Computed values

| crystal | case | functional | remark | core-level In 3d binding-energy shift (relative to its element's mean in the defect-free film) [eV] |
|---|---|---|---|---|
| underdense amorphous InGaZnO$_4$ of density 4.75 g/cm³ | In atom (neighbours O at 2.07, 2.10, 2.10 and 2.44 Å; H at 1.80 Å; nearest metal Ga at 3.05 Å; 1.8 Å from the defect) at interstitial H (charge -1; as H on metal; nearest metals In at 1.8 Å, Ga at 3.0 Å, Ga at 3.0 Å, In at 3.0 Å and Zn at 3.1 Å) | HSE06 ΔSCF on r²SCAN geometries | not checked against measurements; a learned potential made the glass; usually not the lowest form at this charge; without the cell's charged background, about 0.2 eV higher per unit of positive charge | -0.60 |